First-principles data

At the PET-OMAD-S (machine-learned potential) level, tetragonal V2MoAu (P4/mmm, #123) (remark: without LO-TO splitting) shows a highest phonon wavenumber at q = 0 (without LO–TO splitting) of 282 cm^-1. At the DFT-r2SCAN level, hexagonal dimanganese nitride (P6_3/mmc, #194) (at a pressure of 2 GPa) (remark: without LO-TO splitting) shows a highest phonon wavenumber at q = 0 (without LO–TO splitting) of 587 cm^-1. According to DFT-r2SCAN, orthorhombic TiPt4Al (Cmmm, #65) (+2% biaxial strain parallel to (001)) (remark: without LO-TO splitting) has a highest phonon wavenumber at q = 0 (without LO–TO splitting) of 364 cm^-1. At the DFT-PBEsol level, triclinic Ag2ScGaSSe3 (P1, #1) (remark: without LO-TO splitting) shows a highest phonon wavenumber at q = 0 (without LO–TO splitting) of 350 cm^-1. According to DFT-PBEsol, orthorhombic cobalt monogermanide (Pnma, #62) (-2% biaxial strain parallel to (010)) (remark: without LO-TO splitting) has a highest phonon wavenumber at q = 0 (without LO–TO splitting) of 310 cm^-1. At the DFT-r2SCAN level, B20 PtAl (P213) (+1.6% biaxial strain in the (111) plane, other dimensions held) (remark: without LO-TO splitting) shows a highest phonon wavenumber at q = 0 (without LO–TO splitting) of 322 cm^-1. At the PET-OMAD-S (machine-learned potential) level, trigonal InGaPAs (P3m1, #156) (+1.6% biaxial strain parallel to (10-10)) (remark: without LO-TO splitting) shows a highest phonon wavenumber at q = 0 (without LO–TO splitting) of 339 cm^-1. At the r2SCAN+D3(BJ) level, Ti2WMoS2Se6 (Pmm2) (remark: without LO-TO splitting) shows a highest phonon wavenumber at q = 0 (without LO–TO splitting) of 387 cm^-1. According to rVV10, trigonal Ti3Sn2S5Se5 (P3m1, #156) (at a pressure of 4 GPa) (remark: without LO-TO splitting) has a highest phonon wavenumber at q = 0 (without LO–TO splitting) of 343 cm^-1. At the DFT-r2SCAN level, Sr3SbBr3 (Pm-3m) (remark: without LO-TO splitting) shows a highest phonon wavenumber at q = 0 (without LO–TO splitting) of 162 cm^-1. At the Tersoff (force field) level, 15R-silicon carbide (R3m, #160) (+1.6% biaxial strain parallel to (11-20)) (remark: without LO-TO splitting) shows a highest phonon wavenumber at q = 0 (without LO–TO splitting) of 979 cm^-1. When unstrained SiC (15R, R3m) is measured, the highest zone-centre phonon is 965 cm⁻¹ (Raman). According to HSE06+D3, body-centered cubic sulfur hexafluoride (at a pressure of 2 GPa) (remark: without LO-TO splitting) has a highest phonon wavenumber at q = 0 (without LO–TO splitting) of 908 cm^-1. At the DFT-PBEsol level, cubic NaSrAlH6 (F-43m, #216) (+1.5% shear deformation between [001] and [110]) (remark: without LO-TO splitting) shows a highest phonon wavenumber at q = 0 (without LO–TO splitting) of 1508 cm^-1. According to DFT-r2SCAN, tetragonal TaVTi4Ga2 (I4/mmm, #139) (using the TaVMn4Ga2 cell parameters) (remark: without LO-TO splitting) has a highest phonon wavenumber at q = 0 (without LO–TO splitting) of 346 cm^-1. At the PET-MAD-S 1.6 (machine-learned potential) level, PbGe3 (R3m) (on the lattice of SnGe3) (remark: without LO-TO splitting) shows a highest phonon wavenumber at q = 0 (without LO–TO splitting) of 281 cm^-1. At the DFT-r2SCAN level, Ca8SnGeP2 (I4/mmm) (remark: without LO-TO splitting) shows a highest phonon wavenumber at q = 0 (without LO–TO splitting) of 224 cm^-1.